Computed values

Crystal & Symmetry & Case & Functional & Result \\
\hline
HfZr2Ta3N6 & Pmm2 & -0.5% biaxial strain in the (010) plane & DFT-PBE & unit cell dimension a 3.156 Å; unit cell dimension b 4.502 Å; unit-cell edge length c 9.513 Å; density 12.14 g/cm^3; avg. NN distance rNN 2.219 Å; shortest Ta–neighbor distance in the first coordination shell 2.179 Å \\
SnGe & F-43m & - & DFT-PBE & unit cell dimension a 6.214 Å; density 5.296 g/cm^3; avg. NN distance rNN 2.691 Å; shortest Sn–neighbor distance in the first coordination shell 2.691 Å; distance from Sn to its farthest first-shell neighbor 2.691 Å \\